DFT results

According to vdW-DF3-opt1, CrB-type YGe in Cmcm has an electronic density of states near the Fermi level (within about 0.2 eV) of 0.499 states/eV per atom and an avg. Fermi velocity v_F of 4.673 10⁵ m/s. According to SevenNet-l3i5 (machine-learned potential), Pt3Se2 in No. 155 has an E_f of -0.03 eV per atom. According to PET-OMat-S (machine-learned potential), CePt2P2 in No. 139 has a mean atomic volume of 17.4 Å^3/atom. According to HSE, Fe7Pd in I4/mmm (on the lattice of Fe7Ni) has a magnetization M of 2.51 μ_B/atom.